DFT results

Within r²SCAN, polar orthorhombic (Pca21) HfO<sub>2</sub> with Sr on 3.12% of the cation sites and compensating vacancies on 1.56% of the O sites ((001) thin film, -2% epitaxial strain, one Hf<sub>31</sub>SrO<sub>63</sub> SQS supercell, lowest unconstrained path found for ferroelectric switching of 32 f.u.) (remark: not checked against measurements; the path passes a structure below both polar states) is found to have a polarisation switching barrier of 30.3 meV per formula unit.

Within LDA, wurtzite ZnO with Mg on 50% of the cation sites (stress-free, one quasi-random Zn24Mg24O48 cell, lowest unconstrained path found for polarization reversal in 48 formula units) (remark: not checked against measurements; its saddle is one of uniform reversal) is found to have a polarisation switching barrier of 31.6 meV per formula unit.

Within GGA-PBEsol, polar orthorhombic (Pca21) Hf<sub>0.5</sub>Zr<sub>0.5</sub>O<sub>2</sub> with Bi on 18.8% of the cation sites and compensating vacancies on 4.69% of the O sites (zero stress, one Hf<sub>13</sub>Zr<sub>13</sub>Bi<sub>6</sub>O<sub>61</sub> SQS supercell, coherent switching, oxygen moving across the cation planes, Pbcm pathway) (remark: not checked against measurements) is found to have a polarisation switching barrier of 127.6 meV per formula unit, a relative energy of the reversed state (initial state = 0, dopants not redistributed) of 16.9 meV per formula unit and a c-axis spontaneous polarization, half the polarization change on switching of 61.1 μC/cm2.

wurtzite GaN with Y on 41.7% of the cation sites (stress-free, one quasi-random Ga28Y20N48 cell, lowest unconstrained path found for polarization reversal in 48 formula units) was studied in LDA (remark: not checked against measurements), where its polarisation switching barrier equals 46.2 meV per formula unit.

cation-codoped polar orthorhombic Hf<sub>0.5</sub>Zr<sub>0.5</sub>O<sub>2</sub> containing In (6.25% of cation sites) and Ta (6.25% of cation sites) (zero stress, one Hf<sub>14</sub>Zr<sub>14</sub>In<sub>2</sub>Ta<sub>2</sub>O<sub>64</sub> SQS supercell, coherent switching, oxygen moving across the cation planes, Pbcm pathway) was studied in r²SCAN (remark: not checked against measurements), where its polarisation switching barrier equals 156.9 meV per formula unit, its relative energy of the reversed state (initial state = 0, dopants not redistributed) equals 0.9 meV per formula unit and its c-axis spontaneous polarization, half the polarization change on switching equals 69.2 μC/cm2.

polar orthorhombic (Pca21) Hf<sub>0.5</sub>Zr<sub>0.5</sub>O<sub>2</sub> with Sc on 6.25% of the cation sites and compensating vacancies on 1.56% of the O sites (Hf<sub>15</sub>Zr<sub>15</sub>Sc<sub>2</sub>O<sub>63</sub> SQS (one configuration), (111) film strained biaxially by -2%, collective polarization reversal, anions crossing the cation planes, Pbcm-mediated) was studied in HSE06 on r²SCAN+rVV10 geometries (remark: not checked against measurements), where its polarisation switching barrier equals 164.6 meV per formula unit.

Within GGA-PBEsol, Pca2_1 Hf<sub>0.5</sub>Zr<sub>0.5</sub>O<sub>2</sub>:(Al,Ti) with 12.5% Al and 6.25% Ti on the cation sublattice and 3.12% charge-compensating V_O on the O sublattice (fully relaxed, one Hf<sub>13</sub>Zr<sub>13</sub>Al<sub>4</sub>Ti<sub>2</sub>O<sub>62</sub> SQS, lowest unconstrained polarization switching pathway found for 32 f.u.) (remark: not checked against measurements; a more distorted form of the stress-free polar phase is lower) is found to have a polarisation switching barrier of 10.3 meV per formula unit.

Within r²SCAN, cation-codoped polar orthorhombic ZrO<sub>2</sub> containing Gd (6.25% of cation sites) and Ta (6.25% of cation sites) (all stresses relaxed to zero, one SQS model Zr<sub>28</sub>Gd<sub>2</sub>Ta<sub>2</sub>O<sub>64</sub>, homogeneous (not domain-wall) switching with polar and spacer layers swapped) (remark: not checked against measurements) is found to have a polarisation switching barrier of 32.1 meV per formula unit, a relative energy of the reversed state (initial state = 0, dopants not redistributed) of -2.4 meV per formula unit and a c-axis spontaneous polarization, half the polarization change on switching of 51.0 μC/cm2.

polar orthorhombic (Pca21) ZrO2 with Te on 12.5% of the cation sites (stress-free, one quasi-random Zr28Te4O64 cell, uniform polarization reversal with oxygen crossing the cation planes, through Pbcm) was studied in LDA (remark: not checked against measurements), where its polarisation switching barrier equals 155.1 meV per formula unit, its relative energy of the reversed state (initial state = 0, dopants not redistributed) equals -0.6 meV per formula unit and its c-axis spontaneous polarization, half the polarization change on switching equals 73.5 μC/cm2.

polar orthorhombic (Pca21) Hf<sub>0.5</sub>Zr<sub>0.5</sub>O<sub>2</sub> with Ga on 6.25% of the cation sites and compensating vacancies on 1.56% of the O sites ((111) layer under equibiaxial strain of +1%, one Hf<sub>15</sub>Zr<sub>15</sub>Ga<sub>2</sub>O<sub>63</sub> special quasi-random cell, domain-wall-free polarization reversal through the tetragonal phase) was studied in HSE06 on r²SCAN+rVV10 geometries (remark: not checked against measurements; the tetragonal structure is distorted), where its polarisation switching barrier equals 39.0 meV per formula unit.

Within GGA-PBEsol, polar orthorhombic (Pca21) ZrO2 with La on 6.25% of the cation sites and Ta on 6.25% of the cation sites (stress-free, one quasi-random Zr28La2Ta2O64 cell, uniform polarization reversal with the polar and spacer layers swapping roles) (remark: not checked against measurements) is found to have a polarisation switching barrier of 28.5 meV per formula unit, a relative energy of the reversed state (initial state = 0, dopants not redistributed) of -3.2 meV per formula unit and a c-axis spontaneous polarization, half the polarization change on switching of 52.4 μC/cm2.

Y-doped wurtzite Al<sub>0.75</sub>Sc<sub>0.25</sub>N with Y on 8.33% of cation sites (ε = 0% (biaxial), (0001) film, Al<sub>32</sub>Sc<sub>12</sub>Y<sub>4</sub>N<sub>48</sub> SQS supercell, collective wurtzite-to-wurtzite inversion via the layered-hexagonal geometry) was studied in r²SCAN (remark: not checked against measurements), where its polarisation switching barrier equals 283.7 meV per formula unit and its relative energy of the reversed state (initial state = 0, dopants not redistributed) equals 14.1 meV per formula unit.

Within r²SCAN+rVV10, cation-codoped polar orthorhombic ZrO<sub>2</sub> containing Y (6.25% of cation sites) and Nb (6.25% of cation sites) ((001) layer under equibiaxial strain of -2%, one Zr<sub>28</sub>Y<sub>2</sub>Nb<sub>2</sub>O<sub>64</sub> special quasi-random cell, domain-wall-free polarization reversal through the tetragonal phase) (remark: not checked against measurements) is found to have a polarisation switching barrier of 36.2 meV per formula unit, a relative energy of the reversed state (initial state = 0, dopants not redistributed) of -3.5 meV per formula unit and a c-axis spontaneous polarization, half the polarization change on switching of 60.0 μC/cm2.

Within r²SCAN+rVV10, Sc-doped wurtzite GaN with Sc on 33.3% of cation sites (zero pressure, single Ga<sub>32</sub>Sc<sub>16</sub>N<sub>48</sub> SQS realization, uniform (no nucleation or domain walls) switching through the layered hexagonal structure) (remark: not checked against measurements) is found to have a polarisation switching barrier of 199.7 meV per formula unit and a relative energy of the reversed state (initial state = 0, dopants not redistributed) of 0.6 meV per formula unit.

polar orthorhombic (Pca21) Hf<sub>0.5</sub>Zr<sub>0.5</sub>O<sub>2</sub> with In on 12.5% of the cation sites and compensating vacancies on 3.12% of the O sites (fully relaxed, one Hf<sub>14</sub>Zr<sub>14</sub>In<sub>4</sub>O<sub>62</sub> SQS, lowest unconstrained polarization switching pathway found for 32 f.u.) was studied in r²SCAN (remark: not checked against measurements), where its polarisation switching barrier equals 25.4 meV per formula unit.

Lu-doped wurtzite GaN with Lu on 8.33% of cation sites ((0001) thin film, -2% epitaxial strain, one Ga<sub>44</sub>Lu<sub>4</sub>N<sub>48</sub> SQS supercell, lowest unconstrained path found for ferroelectric switching of 48 f.u.) was studied in GGA-PBEsol (remark: not checked against measurements), where its polarisation switching barrier equals 109.2 meV per formula unit.